Calculated properties

Crystal; System; Theory; Remark; Result
H-covered 4H-SiC(0001); band of the bend of SiH bonded to three C (2 modes per cell) at the reacting site before the step SiH3(g) + H* → SiH4(g) (at a surface Si atom), computational cell 1.0 nm² in area; r²SCAN+rVV10; "not checked against measurements; less sure, as it couples to atoms that were held"; IR intensity per cell with the field normal to the surface 0.0 km/mol
β-Si3N4(0001) covered with NH2 (6.0 nm⁻²) and NH (6.0 nm⁻²); "band of the rock of NH2 bonded to Si (the higher in wavenumber of 2 such; 4 modes per cell) at the reacting site after the step N-H* + MoCl5 → N-MoCl4* + HCl, computational cell 1.5 nm² in area"; rev-vdW-DF2; "not checked against measurements; the product may have lower forms"; IR intensity per cell with the field normal to the surface 20 km/mol
α-cristobalite SiO2(101) with a single-silanol density of 4.9 nm⁻²; "band of the bend of CH bonded to two C and Hf (the 6th highest in wavenumber of 6 such; 3 modes per cell) at the reacting site after the step O-H* + HfCp(NMe2)3 → O-Hf(C5H5)(NMe2)2* + HNMe2, computational cell 1.6 nm² in area"; rev-vdW-DF2; "not checked against measurements; the product may have lower forms"; IR intensity per cell with the field normal to the surface 40 km/mol
hydroxylated α-Al2O3(0001), with 15.3 bridging OH per nm²; band of the O-H stretch of weakly hydrogen-bonded OH bonded to two Al (one mode per cell) at the reacting site before the step O-HfCl3* + H2O → O-HfCl2(OH)* + HCl (earlier: HfCl4 binds at O-H and loses Cl as HCl), 1.4 nm² cell; GGA-PBEsol; "not checked against measurements; rough, from few k-points"; infrared band strength per cell, summed over the two in-plane axes 120 km/mol
otherwise clean Si(001)-2×1; band of the wag of SiH2 bonded to Ge and Si (one mode per cell) at the reacting site before the step SiH2* → SiH* + H* (bridging neighbouring atoms of two dimers in one row (Si and Ge)), 2.4 nm² cell; GGA-PBEsol; not checked against measurements; IR intensity per cell with the field normal to the surface 0.2 km/mol
NH2/H-terminated AlN(10-10) (one NH2 on each surface Al, one H on each surface N); band of the N-H stretch of weakly hydrogen-bonded NH bonded to three Al (one mode per cell) at the reacting site after the step N-H* + HfCl4 → N-HfCl3* + HCl, computational cell 0.9 nm² in area; GGA-PBEsol; "not checked against measurements; the product may have lower forms"; IR intensity per cell with the field normal to the surface 48 km/mol
OH-terminated wurtzite ZnO(0001) (5.6 bridging OH nm⁻²); band of the symmetric C-H stretch of CH3 bonded to Si (3 modes per cell) at the reacting site after the step O-H* + SiMe3(NMe2) → O-SiMe3* + HNMe2, computational cell 1.1 nm² in area; rev-vdW-DF2; "not checked against measurements; the slab has an unscreened polarization field; the product may have lower forms"; IR intensity per cell with the field normal to the surface 2.8 km/mol
clean Ru(0001); "band of the Si-C stretch of CH3 bonded to Si (mixed with the rock of CH3 bonded to Ru and Si; one mode per cell) at the reacting site before the step Cl* + SiMe3* → SiMe3Cl (earlier: SiMe3Cl dissociates at its bond to Cl), computational cell 1.0 nm² in area"; GGA-PBEsol; not checked against measurements; IR intensity per cell with the field normal to the surface 1.9 km/mol
otherwise H-covered Ge(110); band of the antisymmetric deformation of GeH3 bonded to Ge (2 modes per cell) at the reacting site before the step GeH3* → GeH* + H2(g) (at two bonded surface atoms (Ge-GeH3 and Ge-H)), 1.4 nm² cell; GGA-PBEsol; not checked against measurements; IR intensity per cell with the field normal to the surface 2.2 km/mol
GaN(0001) with 0.75 ML NH2 and 0.25 ML NH3 on the top-layer Ga atoms; "band of the antisymmetric N-H stretch of weakly hydrogen-bonded NH2 bonded to Ga (the lower in wavenumber of 2 such; 3 modes per cell), computational cell 1.0 nm² in area"; r²SCAN+rVV10; "not checked against measurements; the slab has an unscreened polarization field"; IR intensity per cell with the field normal to the surface 0.0 km/mol